First-principles data

Compound, Symmetry, Case, Functional, Theoretical bandgap [eV]
InAl2BN4, P-42m, +3.6% uniaxial strain along [001], GGA-PBEsol, 2.1
Na4Au2PSb, #38, -, HSE12s, 0.7
SrCaLa4C2Sn2, #139, -, BEEF-vdW, 0.0
NiCuSb2, #164, +1% biaxial strain parallel to (11-20), GGA-PBEsol, 0.0